{"compound": "Y2ScMg", "space_group": "P4mm, No. 99", "method": "PET-OMat-S (machine-learned potential)", "lowest ω_opt(Γ) (< 0 if imaginary) [cm^-1]": 96.68}
{"compound": "ZnSiAs2", "space_group": "R3m", "system": "+1% biaxial strain in the (11-20) plane", "method": "r2SCAN meta-GGA", "lowest ω_opt(Γ) (< 0 if imaginary) [cm^-1]": 68.01}
{"compound": "Nb2Os", "space_group": "P-3m1, No. 164", "method": "HSE06 hybrid DFT", "lowest ω_opt(Γ) (< 0 if imaginary) [cm^-1]": 149.7}
{"compound": "BiSBr", "space_group": "P21/m", "system": "+1.6% biaxial strain in the (100) plane, other dimensions held", "method": "HSE06+D3", "lowest ω_opt(Γ) (< 0 if imaginary) [cm^-1]": 36.06}